Computed values

At the rev-vdW-DF2 level, 2H-WTe₂ [P6₃/mmc, No. 194] shows a unit cell dimension a of 3.536 Å, a cell parameter along the c axis of 14.12 Å, a ρ_calc of 9.539 g cm⁻³, a nearest-neighbor distance averaged over all atoms of 2.737 Å and a mean interlayer d-spacing of 7.059 Å. In the lab, WTe2 (orthorhombic, Pmn21) shows a density of 9.43 g/cm³ (298 K).